Calculated properties

Crystal	Space group	Theory	Magnetization M [μB/atom]
CaHf₃C₂N₂	P6₃/mmc	r²SCAN	0.0
IrB	F4̄3m	HSE	0.0
Fe₃Co₄Ga	Im3̄m	r²SCAN	1.9
La₂YGa₂Al₃O₁₂	I4₁/acd	r²SCAN	0.0